Q: What does r2SCAN+rVV10 give for the polar Pca2₁ phase of Hf0.5Zr0.5O2 with 12.5 cat.% Sc and 6.25 cat.% W (no applied stress, one SQS realization with cell contents Hf13Zr13Sc4W2O64)?
A: The effective coordination number (ECN) of Sc is 6.5, the mean interatomic distance from Sc to its bonded neighbors is 2.152 angstrom, the effective coordination number (ECN) of Hf is 6.7, the mean interatomic distance from Hf to its bonded neighbors is 2.127 angstrom, the effective coordination number (ECN) of Zr is 6.6 and the mean interatomic distance from Zr to its bonded neighbors is 2.137 angstrom.

Q: What does r2SCAN+rVV10 give for polar orthorhombic (Pca21) HfO2 with Sc on 6.25% of the cation sites and H on 3.12% of the anion sites (stress-free, one quasi-random Hf30Sc2O62H2 cell)?
A: The effective coordination number (ECN) of Sc is 6.9, the mean interatomic distance from Sc to its bonded neighbors is 2.151 angstrom, the effective coordination number (ECN) of Hf is 6.8, the mean interatomic distance from Hf to its bonded neighbors is 2.129 angstrom, the effective coordination number (ECN) of O is 3.4 and the mean interatomic distance from O to its bonded neighbors is 2.128 angstrom.